[harmonic transition-state theory on optB88-vdW//rev-vdW-DF2] O2_ad → 2 O_ad on Ir(111) with a preadsorbed O layer of 5.8 atoms nm⁻², A = 1.03 nm² (remark: the same calculation in rev-vdW-DF2 missed its lab check on clean surfaces' barriers; any barrier to entering the layer is left out): log10 of the reactive sticking probability at 300 °C, assuming no blocking by the layer = 0.0
[r2SCAN] an O vacancy near the interface of amorphous ZrO2 on amorphous Al2O3, 4.1 Å into the amorphous ZrO2 from interface 2, at a site bonded to 3 Zr (remark: one site in one model; the glass itself may hold the carrier; not converged with the cell's size; a lower structure may be missing; the same calculation in HSE06 missed its lab check): +2/0 trap level above the valence band edge of amorphous ZrO2 = 3.51 eV